DFT results

## alpha′-Ca(BH4)2 (I-42d)
r²SCAN results
formation energy: -0.38 eV/atom

## K3AlF6 (Fm-3m)
r2SCAN+rVV10 results
formation energy: -3.46 eV/atom
observed: K3AlF6 (I41/a): formation enthalpy = -3358.1 kJ/mol, or -3.4804 eV/atom

## TcRh3 (P-3m1)
r²SCAN results
formation energy: -0.05 eV/atom

## LiTi2S4 (C2/m)
r²SCAN results
formation energy: -1.60 eV/atom

## NaMo3Te9 (Cm)
r2SCAN+rVV10 results
formation energy: -0.27 eV/atom

## CaRe2O8 (P-3m1)
r²SCAN results
formation energy: -2.16 eV/atom

## BiPO4 (I-42m)
r²SCAN results
formation energy: -2.06 eV/atom
observed: BiPO4 (monoclinic, P21/c): formation enthalpy = -1173 kJ/mol, or -2.026 eV/atom

## TlAuSe (Cmcm)
r2SCAN+rVV10 results
formation energy: -0.24 eV/atom

## chalcopyrite CdSnP2 (I-42d)
HSE results
formation energy: -0.17 eV/atom
observed: formation enthalpy = -89.8 kJ/mol, or -0.233 eV/atom

## ZnTiN2 (P-4m2)
r²SCAN results
formation energy: -1.04 eV/atom

## H20Si17O7F14 (P1)
r2SCAN+rVV10 results
formation energy: -1.55 eV/atom

## Ag2CuAsS4 (I-4)
r²SCAN results
formation energy: -0.19 eV/atom

## Rb2PdS2 (Immm)
r2SCAN+rVV10 results
formation energy: -1.07 eV/atom

## LaAgOF2 (Pnma)
r²SCAN results
formation energy: -2.88 eV/atom

## Ta2CS (P6_3/mmc)
r²SCAN results
formation energy: -0.81 eV/atom

## CaBe2Ge2 (I4/mmm)
r²SCAN results
formation energy: -0.29 eV/atom

## CsNaAsH (P3m1)
r2SCAN+rVV10 results
formation energy: -0.47 eV/atom

## alpha-Hg2MoO4
r2SCAN+rVV10 results
formation energy: -1.39 eV/atom

## Ba2CeTiO6 (C2/m)
r²SCAN results
formation energy: -3.41 eV/atom

## C15b Laves phase CaMgNi4
r²SCAN results
formation energy: -0.14 eV/atom

## MgAgBi (F-43m)
r2SCAN+rVV10 results
formation energy: -0.13 eV/atom

## SrAl2GeO6 (Cmcm)
r²SCAN results
formation energy: -2.88 eV/atom

## Ru2CdTe (Fm-3m)
r²SCAN results
formation energy: 0.30 eV/atom

## MoZn9 (R-3m)
GGA-PBEsol results
formation energy: 0.04 eV/atom